We ran r2SCAN meta-GGA on YMgCu (P-62m) and found that its magnetization M is 0.00 μ_B/atom.
We ran r2SCAN meta-GGA on Na32PdO15 (P4/mmm) and found that its magnetization M is 0.00 μ_B/atom.
When trigonal Mn2CaSb2 (P-3m1) is calculated with r2SCAN+rVV10, the magnetization M is 0.00 μ_B/atom.
When monoclinic Zr2COI2 (P2/c) is calculated with r2SCAN+D4, the magnetization M is 0.00 μ_B/atom.
We ran BEEF-vdW on tetragonal CaLi2SiO4 (I-42m) and found that its magnetization M is 0.00 μ_B/atom.
When monoclinic Al2BP3O12 (C2) is calculated with r2SCAN meta-GGA, the magnetization M is 0.00 μ_B/atom.
When tetragonal SrBaSb (I4/mmm) is calculated with r2SCAN+rVV10, the magnetization M is 0.00 μ_B/atom.
When orthorhombic Cs2GeCl4 (Fmm2) is calculated with r2SCAN+rVV10, the magnetization M is 0.00 μ_B/atom.
When NaLaSb2 (P4/nmm) is calculated with r2SCAN+rVV10, the magnetization M is 0.00 μ_B/atom.
We ran r2SCAN meta-GGA on rhombohedral SnTlTeCl (R3m) and found that its magnetization M is 0.00 μ_B/atom.
When monoclinic KNaI2O6 (P21/c) is calculated with r2SCAN meta-GGA, the magnetization M is 0.00 μ_B/atom.
We ran r2SCAN meta-GGA on tetragonal AgKBr2 (P4/mmm) and found that its magnetization M is 0.00 μ_B/atom.
When cubic RhTlCs2F6 (Fm-3m) is calculated with r2SCAN meta-GGA, the magnetization M is 0.00 μ_B/atom.
When cubic Ca3Sr3P2Cl6 (I213) is calculated with r2SCAN meta-GGA, the magnetization M is 0.00 μ_B/atom.
When tetragonal Zn2Cd4MgCa3 (P4/mbm) is calculated with DFT (PBEsol), the magnetization M is 0.00 μ_B/atom.
We ran r2SCAN meta-GGA on rhombohedral NaKSiF6 (R3) and found that its magnetization M is 0.00 μ_B/atom.
We ran vdW-DF-cx on hexagonal ZrICl (P-6m2) and found that its magnetization M is 0.00 μ_B/atom.
When monoclinic Sc2Cl3 (C2/m) is calculated with r2SCAN+rVV10, the magnetization M is 0.00 μ_B/atom.
When hexagonal Mg3Y2P4 (P63mc) is calculated with r2SCAN meta-GGA, the magnetization M is 0.00 μ_B/atom.
When monoclinic Zn(NH3)CN2 (P21/c) is calculated with r2SCAN+rVV10, the magnetization M is 0.00 μ_B/atom.
We ran HSE06+D3 on monoclinic BiN2H6I3 (C2/m) and found that its magnetization M is 0.00 μ_B/atom.
When Zr2Pb2C (P-3m1) is calculated with r2SCAN+rVV10 (remark: the magnetic order is undecided), the magnetization M is 0.07 μ_B/atom.
When cubic Li4BrCl3 (Pm-3m) is calculated with r2SCAN meta-GGA, the magnetization M is 0.00 μ_B/atom.
When cubic PtCa2Li (Fm-3m) is calculated with r2SCAN meta-GGA, the magnetization M is 0.00 μ_B/atom.